DFT results

We ran PBEsol on rhombohedral ordered Mg0.5Zn0.5Se (R3m, rhombohedral) (-3.6% (0001) biaxial strain) and found that its strain-induced change in total energy is 22.11 meV atom⁻¹ and its direction-averaged in-plane stress σip (positive for tension) is -4.019 GPa.

When orthorhombic ordered Cs0.5Rb1.5Te0.5Se0.5 (I212121, orthorhombic) is calculated with PBEsol+D3(BJ), the ΔHf is -1.05 eV atom⁻¹.

We ran HSE06 on trigonal MgHgZnSe3 (P3m1, trigonal) and found that its computed lowest direct band-gap energy E_dir is 1.198 eV.

When Au2CuSbS4 (I-42m) is calculated with PBEsol, the K0 is 78 GPa.